Calculated properties

compound; symmetry; system; theory; remark; result
Fe2PtCo9; P4/mmm; -; MACE-MPA-0 (machine-learned potential); -; E_f 0.01 eV per atom
WRu3; Pm-3m; -; DFT (PBEsol); -; calculated band gap 0.00 eV
Zr2GeSiO8; I-4; -; r2SCAN+rVV10; -; calculated smallest direct gap 4.822 eV
tetragonal Ruddlesden-Popper Sr3Hf2O7; -; under biaxial strain of -0.8% in the (001) plane; r2SCAN meta-GGA; -; effective mass of electrons 0.51 m0
TiSi3Ge4; P-43m; -; SevenNet-0 (machine-learned potential); -; lowest zone-centre optic mode frequency (negative when imaginary) 51.44 1/cm
InGaAl2S6; Cm; -; MACE-MPA-0 (machine-learned potential); without LO-TO splitting; maximum zone-center phonon frequency (no LO-TO splitting) 477 1/cm
Ru2P; Pnma; under biaxial strain of +1% in the (001) plane; AM05; -; density of states within about 0.4 eV of the Fermi energy 0.930 states/eV per atom
CdCo2O4; Pmmn; -; r2SCAN+rVV10; -; calculated band gap 1.20 eV